First-principles data

At the r²SCAN level, a Si dangling bond (backed by three C) with B in place of the Si near the interface of SiO2 on the polar faces of 4H-SiC (model 3) (0.7 Å into the 4H-SiC from interface 1, the Si face, (0001), of 4H-SiC against SiO2) (remark: one site in one model; one charge is only metastable; the same calculation in HSE06 missed its lab check) shows a thermodynamic transition level ε(0/-1) relative to the 4H-SiC valence band maximum of 2.65 eV and a thermodynamic transition level ε(-1/-2) relative to the 4H-SiC valence band maximum of 3.31 eV.